r2SCAN predicts that Co₂PdSe₄ (Fd-3m) has a real permittivity ε′ at 633 nm of 5.6 and an absorptive part ε2 of the complex permittivity for 633 nm light of 18.
r2SCAN predicts that LaMg3Ru (P21/m) has an abs. cross section per particle volume (small sphere in water, 400–700 nm) of 18 μm²/μm³ and an abs. cross section per particle volume (small sphere in water, 700–1350 nm) of 5.3 μm²/μm³.
HSE06 predicts that RbPbTiCl₆ (P1) has a largest absolute integrated magnetization in any Ti atomic sphere of 0.81 μ_B.
r2SCAN+U shifted to the HSE06 gap gives CoMn4O8 (R-3m) a long-wavelength index of refraction of 2.33, a high-frequency dielectric constant ε∞ of 5.43, a real refractive index (589 nm) of 2.54, a zero-frequency electronic birefringence Δn(0) of 0.291, a birefringence at 589 nm of 0.359 and an optical absorption edge at 1 μm⁻¹ (direct transitions only) of 2.43 eV.
r2SCAN predicts that Y₂GaS (Cmcm) has an electric field gradient (EFG) Vzz at gallium nuclei of -4.72 ×10²¹ V/m², an EFG asymmetry parameter η at the Ga site of 0.33, a magnitude of the Ga quadrupole coupling constant of 19.5 MHz, a highest ν_NQR(Ga) of 9.95 MHz, an electric field gradient (EFG) Vzz at sulfur nuclei of -3.04 ×10²¹ V/m² and an EFG asymmetry parameter η at the S site of 0.20.
r2SCAN gives HfGe (Fm-3m) a ΔHf of -0.69 eV atom⁻¹.
r2SCAN gives CaBi(AsO4)2 (I-4) a density of states at the Fermi energy including spin-orbit interaction of 0.44 per eV per atom.
r2SCAN gives Bi2MoO6 (P42/mnm) an occupation n_6s per Bi atom of 1.8, a VBM-referenced center of mass of the occupied Bi 6s partial DOS of -8.56 eV, an occupation n_6p per Bi atom of 1.2, a VBM-referenced center of mass of the occupied Bi 6p partial DOS of -4.60 eV, an occupation n_4d per Mo atom of 3.4 and a VBM-referenced center of mass of the occupied Mo 4d partial DOS of -4.92 eV.
r2SCAN+rVV10 predicts that Sb8Se9 (R-3m) has a K0 of 35 GPa.
r2SCAN+rVV10 predicts that Ba2ScPaS6 (P21/c) has an occupation n_3p per S atom of 4.8 and a VBM-referenced center of mass of the occupied S 3p partial DOS of -1.62 eV.
r2SCAN gives BaAg₁₀In₂ (Fmmm) a product of resistivity and electron mean free path along the least favourable axis of 23.0 ×10⁻¹⁶ Ω m².
r2SCAN predicts that Y3Fe7B2 (R-3m) has an occupation n_4d per Y atom of 2.3, an occupied Y 4d band centre relative to EF of -1.94 eV, an occupation n_3d per Fe atom of 6.7, an occupied Fe 3d band centre relative to EF of -2.33 eV, an occupation n_2p per B atom of 2.8 and an occupied B 2p band centre relative to EF of -3.35 eV.